- non-crystalline In-Ga oxide of metal composition In:Ga = 1:5, Ga atom (with a share of the trapped electrons; neighbours O at 1.86, 1.90 and 1.96 Å; nearest metal Ga at 2.62 Å; 1.41 Å from the defect) at an O vacancy (charge 0; the missing O was bonded to 1 In and 2 Ga; nearest metals Ga at 1.3 Å, Ga at 1.4 Å, In at 2.6 Å, Ga at 3.3 Å and In at 3.7 Å): r²SCAN (remark: not checked against measurements; a learned potential made the glass; with the core hole its sign may differ) initial-state contribution to the Ga 1s binding energy shift from the average over Ga atoms in the defect-free film -0.15 eV, defect-induced initial-state shift in the Ga 1s binding energy of the same atom 0.07 eV
- amorphous Ga2O3, Ga atom (bonded to 5 O; 3.90 Å from the defect) at an O vacancy with one H 2.6 Å away (charge -1; as H on metal; the missing O was bonded to 4 Ga; the metals nearest to the vacant site are Ga at 1.5 Å, Ga at 1.8 Å, Ga at 2.3 Å, Ga at 2.3 Å and Ga at 3.3 Å): r²SCAN (remark: not checked against measurements; a learned potential made the glass; metals trap two of the electrons; without the cell's charged background, about 0.2 eV higher per unit of positive charge; with the core hole its sign may differ) initial-state contribution to the Ga 1s binding energy shift from the average over Ga atoms in the defect-free film -0.30 eV, defect-induced initial-state shift in the Ga 1s binding energy of the same atom -0.09 eV
- amorphous Ga-Zn oxide (Ga:Zn = 5:1), Ga atom (bonded to 4 O; 3.54 Å from the defect) at interstitial H (charge -1; as H on metal; nearest metals Ga at 1.6 Å, Zn at 2.2 Å, Zn at 2.8 Å, Ga at 2.9 Å and Ga at 3.0 Å): r²SCAN (remark: not checked against measurements; a learned potential made the glass; usually not the lowest form at this charge; without the cell's charged background, about 0.2 eV higher per unit of positive charge; with the core hole its sign may differ) initial-state contribution to the Ga 1s binding energy shift from the average over Ga atoms in the defect-free film 0.10 eV, defect-induced initial-state shift in the Ga 1s binding energy of the same atom 0.03 eV
- non-crystalline Ga-Zn oxide of metal composition Ga:Zn = 2:1, Ga atom (with a share of the trapped electrons; neighbours O at 1.91, 1.96 and 1.99 Å; nearest metal Zn at 2.46 Å; 1.59 Å from the defect) at an O vacancy (charge 0; the missing O was bonded to 2 Ga and 1 Zn; nearest metals Ga at 1.6 Å, Zn at 1.8 Å, Ga at 2.3 Å, Ga at 2.5 Å and Zn at 3.4 Å): r²SCAN (remark: not checked against measurements; a learned potential made the glass; with the core hole its sign may differ) initial-state contribution to the Ga 1s binding energy shift from the average over Ga atoms in the defect-free film -0.11 eV, defect-induced initial-state shift in the Ga 1s binding energy of the same atom -0.20 eV
- amorphous oxide with a metal composition of In:Ga:Zn = 1:2:1, Ga atom (bonded to 4 O; 2.87 Å from the defect) at an O vacancy (charge +2; the missing O was bonded to 2 Ga and 1 Zn; nearest metals Zn at 2.1 Å, Ga at 2.3 Å, Ga at 2.9 Å, Ga at 3.0 Å and Zn at 3.7 Å): r²SCAN (remark: not checked against measurements; a learned potential made the glass; without the cell's charged background, about 0.2 eV higher per unit of positive charge; with the core hole its sign may differ) initial-state contribution to the Ga 1s binding energy shift from the average over Ga atoms in the defect-free film -0.24 eV, defect-induced initial-state shift in the Ga 1s binding energy of the same atom -0.19 eV
- non-crystalline Ga-Zn oxide of metal composition Ga:Zn = 1:1, Ga atom (bonded to 3 O and 2 H; to 4 O without the defect; 1.70 Å from the defect) at an O vacancy holding two H (charge 0; as two H on metals; the missing O was bonded to 2 Ga and 1 Zn; nearest metals Ga at 1.7 Å, Ga at 2.0 Å, Zn at 2.4 Å, Zn at 3.0 Å and Zn at 3.3 Å): r²SCAN (remark: not checked against measurements; a learned potential made the glass; with the core hole its sign may differ) initial-state contribution to the Ga 1s binding energy shift from the average over Ga atoms in the defect-free film -0.06 eV, defect-induced initial-state shift in the Ga 1s binding energy of the same atom 0.42 eV
- amorphous oxide with a metal composition of In:Ga:Zn = 3:2:1, Ga atom (with a share of the trapped electrons; neighbours O at 1.81, 1.88 and 1.89 Å; nearest metal Zn at 2.70 Å; 3.35 Å from the defect) at interstitial H (charge -1; as a hydroxyl; nearest metals Zn at 2.2 Å, Zn at 2.4 Å, Zn at 2.5 Å, In at 3.0 Å and In at 3.1 Å): r²SCAN (remark: not checked against measurements; a learned potential made the glass; the structure isn't a minimum in HSE06; it may ionize in a larger cell; metals trap two of the electrons, and in HSE06 such forms are almost never as stable as charge +1; without the cell's charged background, about 0.2 eV higher per unit of positive charge; with the core hole its sign may differ) initial-state contribution to the Ga 1s binding energy shift from the average over Ga atoms in the defect-free film 0.14 eV, defect-induced initial-state shift in the Ga 1s binding energy of the same atom 0.67 eV
- amorphous oxide with a metal composition of In:Ga:Zn = 1:4:1, Ga atom (bonded to 4 O; to 5 O without the defect; 2.57 Å from the defect) at an O vacancy (charge 0; the missing O was bonded to 1 In and 2 Ga; nearest metals Ga at 1.8 Å, In at 1.8 Å, Ga at 2.6 Å, Ga at 3.3 Å and Ga at 3.3 Å): r²SCAN (remark: not checked against measurements; a learned potential made the glass; with the core hole its sign may differ) initial-state contribution to the Ga 1s binding energy shift from the average over Ga atoms in the defect-free film -0.20 eV, defect-induced initial-state shift in the Ga 1s binding energy of the same atom 0.14 eV